- Rh2Sn3 in P63/mmc, no. 194: DFT (PBEsol) bulk modulus B0 128 GPa
- Sr2CaPbSe4 in P2/m, no. 10: MACE-MPA-0 (machine-learned potential) bulk modulus B0 44 GPa
- Cr3Rh4 in C2/m, no. 12: DFT (r2SCAN) bulk modulus B0 266 GPa
- Mo5Al in C2/m, no. 12: DFT (PBEsol) bulk modulus B0 241 GPa
- YScSb in P4/nmm, no. 129: DFT (PBEsol) bulk modulus B0 76 GPa
- Hf2ZrTi7Zn10 in I4mm, no. 107: PET-OMat-S (machine-learned potential) bulk modulus B0 111 GPa
- Pd6Ga6Al2Cd in R-3: MACE-MPA-0 (machine-learned potential) bulk modulus B0 101 GPa
- K3RbLi4Te4 in I4mm, no. 107: PET-OMat-S (machine-learned potential) bulk modulus B0 19 GPa
- MgAlGaO4 in Imma, no. 74: DFT (r2SCAN) bulk modulus B0 195 GPa
- TiAu9 in C2/m, no. 12: MACE-MPA-0 (machine-learned potential) bulk modulus B0 133 GPa
- YScIn2N4 in I-4m2, no. 119: DFT (PBEsol) bulk modulus B0 179 GPa
- Cu2Pt3Ag4 in Imm2, no. 44: EAM (force field) bulk modulus B0 158 GPa
- Fe9AlGa2 in P-3m1: DFT (r2SCAN) bulk modulus B0 170 GPa
- Hf2WAlGa2 in C2/m, no. 12: DFT (r2SCAN) bulk modulus B0 158 GPa
- Co4W2Si3Ge in Amm2: DFT (r2SCAN) bulk modulus B0 231 GPa
- Fe5S4 in I4/m, no. 87: MACE-MPA-0 (machine-learned potential) bulk modulus B0 78 GPa